Simulation summary

With r2SCAN, we obtain for Ca4Pt3Ge [No. 25] a colour CIELAB (L*) of 74, a colour CIELAB (a*) of 1, a colour CIELAB (b*) of -1 and a colour CIELAB (C*) of 2.

Calculations on CaIr3Sn2 [No. 191] with r2SCAN yield a colour CIELAB (L*) of 81, a colour CIELAB (a*) of 0.00, a colour CIELAB (b*) of 14 and a colour CIELAB (C*) of 14.

Calculations on Sr2CuAg3 [No. 69] with r2SCAN yield a colour CIELAB (L*) of 83, a colour CIELAB (a*) of -4, a colour CIELAB (b*) of 5 and a colour CIELAB (C*) of 6.

With r2SCAN, we obtain for Ba2Ag2In [No. 127] a colour CIELAB (L*) of 75, a colour CIELAB (a*) of 4, a colour CIELAB (b*) of 4 and a colour CIELAB (C*) of 6.

With r2SCAN, we obtain for YHf2Zn6 [No. 191] a colour CIELAB (L*) of 75, a colour CIELAB (a*) of 2, a colour CIELAB (b*) of 8 and a colour CIELAB (C*) of 8.

Calculations on CrMnFeGe [F-43m] with r2SCAN yield a colour CIELAB (L*) of 77, a colour CIELAB (a*) of -6, a colour CIELAB (b*) of 1 and a colour CIELAB (C*) of 6.

Calculations on La3Cu2Ga7 [No. 166] with r2SCAN yield a colour CIELAB (L*) of 83, a colour CIELAB (a*) of -2, a colour CIELAB (b*) of 1 and a colour CIELAB (C*) of 2.

With r2SCAN, we obtain for ZrPd5P [No. 123] a colour CIELAB (L*) of 82, a colour CIELAB (a*) of -4, a colour CIELAB (b*) of 8 and a colour CIELAB (C*) of 9.

Calculations on MgZn2Al [No. 123] with r2SCAN yield a colour CIELAB (L*) of 94, a colour CIELAB (a*) of -1, a colour CIELAB (b*) of -1 and a colour CIELAB (C*) of 1.

With r2SCAN, we obtain for V6SiP [Pm-3] a colour CIELAB (L*) of 82, a colour CIELAB (a*) of 0.00, a colour CIELAB (b*) of 1 and a colour CIELAB (C*) of 1.

Calculations on Ca2Rh3Si5 [C2/c] with r2SCAN yield a colour CIELAB (L*) of 73, a colour CIELAB (a*) of 1, a colour CIELAB (b*) of 5 and a colour CIELAB (C*) of 5.

With r2SCAN, we obtain for CuAu6 [No. 166] a colour CIELAB (L*) of 87, a colour CIELAB (a*) of 3, a colour CIELAB (b*) of 16 and a colour CIELAB (C*) of 16.